## CdMg₂ZnS₃Se (Cm, no. 8)
WC results
V/N: 23.2 A^3/atom

## Zr₂Au (I4/mmm, no. 139), (100)-oriented surface, 5.0 Å film
GGA-PBE results
electronic density of states near the Fermi level (within about 0.2 eV): 1.459 states/eV per atom

## InAl₂As₂P (P3m1, no. 156), In_P×, 54-atom cell
r2SCAN+D3(BJ) results
remark: doubtful
total magnetic moment per cell: 0.500 μB
largest atomic spin magnetic moment: 0.035 μB

## VAsBr (P3m1, no. 156)
LDA (VWN) results
magnetic moment: 0.00 μ_B/atom

## NbPt₂ (Immm, no. 71), (001)-oriented surface, 8.5 Å film
GGA-PBEsol results
electronic density of states near the Fermi level (within about 0.2 eV): 1.097 states/eV per atom

## MoFe₂B₄ (Immm, no. 71), (001)-oriented surface, 12.5 Å film
GGA-PBEsol results
electronic density of states near the Fermi level (within about 0.2 eV): 0.514 states/eV per atom
DOS spin polarization near E_F: -47.26 %
largest atomic spin magnetic moment: 1.582 μB

## In₂CO (P3m1, no. 156), (11-20)-oriented surface, 7.4 Å film
GGA-PBEsol results
conduction band minimum below the vacuum level: 4.91 eV

## ZrW2TiC4 (C2/m), (010) surface, 4.7 Å film
GGA-PBE results
average nearest-neighbour interatomic distance: 2.109 Å
distance between the top and bottom atomic planes of the slab: 3.170 Å
shortest interatomic distance: 2.056 Å

## RuIr₃O₈ (C2/m, no. 12), N_O (site 3 of 3), 12.5% N
GGA-PBE results
electronic density of states near the Fermi level (within about 0.4 eV): 0.450 states/eV per atom

## NiIr₃Ge₂Si₂ (Fmm2, no. 42)
SevenNet-0 (machine-learned potential) results
polycrystalline shear modulus in the Voigt-Reuss-Hill approximation: 34.65 GPa
aggregate Young's modulus Y (VRH): 97.86 GPa
maximum phonon frequency at Γ (simulation cell): 286.5 cm⁻¹
VRH Poisson's ratio: 0.412
polycrystalline longitudinal sound velocity: 4.367 km/s
aggregate shear-wave velocity V_S: 1.688 km/s

## NbCo2 (Fd-3m), Ti substituting for Nb, 1 in 8
GGA-PBEsol results
lattice constant a: 6.626 Å
mean dopant–neighbour distance over the 16 closest atoms: 2.766 Å
relative variation of the volume per atom: -0.518 %

## Ti₂Pt₂GeSi (P-4m2, no. 115), As_Ge, 1 in 4
GGA-PBE results
computed largest E_g near the Fermi energy: 0.856 eV
computed energy of the lowest unoccupied state relative to the highest occupied state: 0.000 eV

## FeCoTe₂ (Imm2, no. 44), (100)-oriented surface, 5.9 Å film
GGA-PBEsol results
work function: 4.63 eV

## Nb3CN2 (Immm)
GGA-PBE results
lattice constant a: 3.131 Å
cell parameter along the b axis: 4.423 Å
unit cell dimension c: 9.526 Å
ρ_calc: 8.023 g/cm³
average nearest-neighbour interatomic distance: 2.187 Å
shortest interatomic distance: 2.159 Å

## CaAu₅ (F-43m, no. 216), v_Ca×, 24-atom cell
GGA-PBE results
electronic density of states near the Fermi level (within about 0.4 eV): 0.223 states/eV per atom

## half-Heusler HfNiSi
HSE results
computed minimum direct band gap: 1.593 eV

## Li₃TlTe₃ (Pm-3m, no. 221), Cd_Tl, 1 in 4
MACE-MPA-0 (machine-learned potential) results
substitution energy E_sub: -0.31 eV

## InAl₂Sb₃ (Imm2, no. 44), (100)-oriented surface, 8.9 Å film
GGA-PBEsol results
surface energy per unit area: 0.55 J/m2

## InGaSeTe (P3m1, no. 156)
SevenNet-0+D3(BJ) (machine-learned potential) results
formation enthalpy: -0.38 eV per atom

## rock-salt TaC, (110)-oriented surface, 4.7 Å film
GGA-PBEsol results
remark: doubtful: the k-mesh, or the interpolation on it, may be too coarse
electronic density of states near the Fermi level (within about 0.2 eV): 0.674 states/eV per atom

## W₃Ni (Pm-3m, no. 221), (111)-oriented surface, 4.5 Å film
GGA-PBE results
work function: 4.70 eV

## NiSi2 (Fm-3m)
SCAN results
electronic density of states near the Fermi level (within about 0.4 eV): 0.269 states/eV per atom

## NiAs-type AuSn, (10-10)-oriented surface, 7.6 Å film
GGA-PBE results
average nearest-neighbour interatomic distance: 2.832 Å
distance between the top and bottom atomic planes of the slab: 5.877 Å
shortest interatomic distance: 2.825 Å

## CsCdIBr2 (P4/mmm)
MACE-MPA-0 (machine-learned potential) results
maximum phonon frequency at Γ (simulation cell): 153.9 cm⁻¹